How well do first-principles methods describe TiO2 (I41/amd)?

Lattice constant c
- calculated, DFT (r2SCAN): 8.355 Å
- experiment: 9.53 Å (anatase, C-centred cell with 8 formula units)

Lattice constant a
- calculated, DFT (r2SCAN): 5.913 Å
- experiment: 5.36 Å (anatase, C-centred cell with 8 formula units)